Simulation summary

When AlB2-type niobium diboride (space group P6/mmm, no. 191) (-0.8% (10-10) biaxial strain) is calculated with PBEsol+SOC, the lowest optical phonon at the zone centre (negative if imaginary) is 437.5 cm⁻¹. We ran r2SCAN on SrZnO2 (space group R-3m) (+1% biaxial strain in the (10-10) plane) and found that its static permittivity is 7. We ran r2SCAN on Ta3Co2Rh3 (space group Cmmm) and found that its density of states within about 0.4 eV of the Fermi level is 0.788 states/eV per atom, its highest zone-centre vibration of the computed cell is 220.7 cm⁻¹ and its energy of mixing from Ta3Rh5 and Ta3Co5 in the Cmmm structure is 45.97 meV/atom. We ran PBEsol on Hf3Si (space group Pm-3m) (remark: doubtful) and found that its density of states within about 0.2 eV of the Fermi level is 0.837 states/eV per atom. We ran r2SCAN on SnHg₄Se₂Te₃ (space group R3m, no. 160) and found that its density of states within about 0.2 eV of the Fermi level is 0.291 states/eV per atom. We ran PET-OMAD-S (machine-learned potential) on Tl₆WO₁₂ (space group R-3, no. 148) and found that its lowest optical phonon at the zone centre (negative if imaginary) is -36.81 cm⁻¹. We ran PET-OMAD-S (machine-learned potential) on SrGaSb (space group P3m1, no. 156) (remark: without LO-TO splitting) and found that its top optical phonon is 174 cm-1. When Ba₂PtSi (space group R3m, no. 160) is calculated with LDA, the density of states within about 0.2 eV of the Fermi level is 0.751 states/eV per atom and the mean Fermi velocity is 2.734 10⁵ m/s. We ran PBEsol on Sc₂SbTe (space group P-6m2, no. 187) and found that its phonon-limited resistivity at 300 K is 22 μΩ cm. When BaCu₃O₄ (space group Cmmm, no. 65) (+1.5% [001] uniaxial strain) is calculated with BEEF-vdW, the density of states within about 0.2 eV of the Fermi level is 0.280 states/eV per atom, the spin polarisation near the Fermi level is 11.59 %, the largest spin moment on one atom is 0.327 μB, the energy relative to the unstrained cell is 0.472 meV/atom and the uniaxial stress, positive in tension is 0.855 GPa. We ran HSE12s on Pb₃Si₃Ge₂ (space group Pmm2, no. 25) and found that its density of states within about 0.4 eV of the Fermi level is 0.177 states/eV per atom, its highest zone-centre vibration of the computed cell is 367.6 cm⁻¹ and its energy of mixing from Pb3Ge5 and Pb3Si5 in the Pmm2 structure is 17.71 meV/atom. We ran HSE06 on ZrN (space group P-62m) and found that its lowest optical phonon at the zone centre (negative if imaginary) is 133.6 cm⁻¹.